Task: estimate the r2SCAN result for the Ti$_{2}$Mo$_{4}$CoAl (10$\bar{1}$1) surface in R$\bar{3}$m.
Answer: workfunction 4.0 eV

Q: What does r²SCAN+U give for Ba3Mo2O8 in C2?
A: The total magnetic moment per atom is 0.0 Bohr magnetons per atom.

Q: What does r2SCAN give for ScPSe in Pnma?
A: The K$_{0}$ is 83 GPa.

Task: estimate the r2SCAN result for GdCu8Cd3AlSn3Se4S12 in Pm (remark: the magnetic order is undecided).
Answer: total magnetic moment per atom 0.2 Bohr magnetons per atom